DFT results

The (F_O–V_Sn) defect complex in rutile tin dioxide (space group P4_2/mnm) (charge -3) was studied in r2SCAN (remark: such values missed their lab check, which had only other elements), where its defect-induced change in the 3d binding energy of one tin atom 2.4 Å from the center of the defect (initial-state model, relative to the perfect crystal) equals -1.03 eV, its defect-induced change in the 3d binding energy of one tin atom 2.8 Å from the center of the defect (initial-state model, relative to the perfect crystal) equals -0.58 eV, its defect-induced change in the 3d binding energy of one tin atom 3.5 Å from the center of the defect (initial-state model, relative to the perfect crystal) equals -1.17 eV, its defect-induced change in the 3d binding energy of one tin atom 4.0 Å from the center of the defect (initial-state model, relative to the perfect crystal) equals -1.69 eV and its defect-induced change in the 3d binding energy of one tin atom 4.7 Å from the center of the defect (initial-state model, relative to the perfect crystal) equals -1.20 eV.